DFT results

Within HSE06, an O vacancy with added NH near the interface of SiO2 on the polar faces of 4H-SiC (model 3) (0.8 Å into the amorphous SiO2 from interface 1, the Si face, (0001), of 4H-SiC against SiO2) (remark: one site in one model; one charge is only metastable; the passivant doesn't stay bonded at the defect; this method missed its lab check) is found to have a 0/-2 CTL referenced to the 4H-SiC VBM of 3.46 eV.

Within TASK, V_Si near the interface of Al2O3 on the 4H polytype of SiC, (0001) face (Al2O3 on carbon-face (000-1) 4H-SiC, site in the SiC 1.4 Å away from interface 2, with 4 nearest-neighbour C) (remark: one site in one model; the defect moves or rebonds away from this site; includes a wider rearrangement of the stack; not converged with the cell's size; the same calculation in HSE06 missed its lab check) is found to have a +2/0 CTL referenced to the 4H-SiC VBM of 2.40 eV.